DFT results

At the ωB97M-V//PBE0-D3(BJ) level, the gas-phase reaction GaMe2(NMe2) → GaMe(NMe2) + Me (remark: not checked against measurements) shows a ΔH$_{diss}$(298 K) of the bond of 323.8 kJ/mol, a G(products) − G(reactants) at 298 K and 1 bar of 276 kJ/mol, a G(products) − G(reactants) at 500 K and 1 bar of 242 kJ/mol and a G(products) − G(reactants) at 700 K and 1 bar of 209 kJ/mol. According to CCSD(T)//PBE0-D3(BJ), the gas-phase reaction LaCl2(NHtBu) → LaCl2 + NHtBu (remark: not checked against measurements) has a ΔH$_{diss}$(298 K) of the bond of 395.0 kJ/mol. According to CCSD(T)//PBE0-D3(BJ), the gas-phase reaction Cr(CO)5(PEt3) → Cr(CO)5 + PEt3 (remark: the program warned about an electronic state) has a ΔH$_{diss}$(298 K) of the bond of 224.3 kJ/mol. At the ωB97M(2)//PBE0-D3(BJ) level, the gas-phase reaction CoF → Co + F shows a ΔH$_{diss}$(298 K) of the bond of 425.9 kJ/mol.